{"compound": "CrTa12O33", "space_group": "C2", "method": "DFT-r2SCAN", "formation energy from the elements [eV per atom]": -2.99}
{"compound": "MgNiGa2(BO3)4", "space_group": "P-1", "method": "DFT-r2SCAN", "magnetic moment [Bohr magnetons per atom]": 0.00}
{"compound": "HfZr2C3", "space_group": "Immm", "method": "DFT-r2SCAN", "formation energy from the elements [eV per atom]": -1.03}
{"compound": "InSnF5", "space_group": "P2/c", "method": "derived from HSE06, and from the study of self-trapping (r2SCAN+rVV10, with the carrier's self-interaction removed), with any spin-orbit correction", "calculated energy gap, corrected for any spin-orbit coupling, minus the depth of the self-trapped hole (STH) state measured from the VBM [eV]": 1.64}